DFT results

Nd3AgSnS7 [P63, hexagonal], no spin by r2SCAN -> shear modulus 27.3 GPa, Young's modulus 71.3 GPa
MgIrSn [F-43m, cubic] by PBEsol -> shear modulus 36 GPa, Young's modulus 97 GPa
KBaSb [P63/mmc, hexagonal] by r2SCAN+rVV10 -> shear modulus 14.8 GPa, Young's modulus 37.3 GPa
LuFe2B6 [Immm, orthorhombic] by r2SCAN -> shear modulus 162.4 GPa, Young's modulus 389 GPa
Li2SrGeO4 [I-42m] by r2SCAN -> shear modulus 51 GPa, Young's modulus 129 GPa
Ga(NH3)H3 [R3m, rhombohedral] by r2SCAN+rVV10 -> shear modulus 7 GPa, Young's modulus 17 GPa
Dy2Ge2O7 [P21/c, monoclinic] by r2SCAN -> shear modulus 51 GPa, Young's modulus 135 GPa
NaMnF3 [Pnma, orthorhombic] by r2SCAN+U -> shear modulus 29 GPa, Young's modulus 76 GPa
hexagonal ErInO3 by r2SCAN -> shear modulus 66 GPa, Young's modulus 176 GPa
Ba2MgF6 [I4/mmm] by r2SCAN -> shear modulus 37 GPa, Young's modulus 94 GPa
LiTi3N4 [Cmmm, orthorhombic] by r2SCAN -> shear modulus 192.4 GPa, Young's modulus 457 GPa
KNa2TaO4 [P2/c, monoclinic] by r2SCAN -> shear modulus 36.4 GPa, Young's modulus 89.2 GPa
Cs2S2 [Pbam] by r2SCAN+rVV10 -> shear modulus 8.5 GPa, Young's modulus 22 GPa
Nb [Im-3m, cubic] by r2SCAN -> shear modulus 21.7 GPa, Young's modulus 62.4 GPa; vs measured: shear modulus = 37 GPa, Young's modulus = 105 GPa (bcc)
HfTiO4 [P2/c, monoclinic] by r2SCAN -> shear modulus 67 GPa, Young's modulus 175 GPa
GdCo12B6 [R-3m, rhombohedral] by r2SCAN -> shear modulus 118.8 GPa, Young's modulus 301 GPa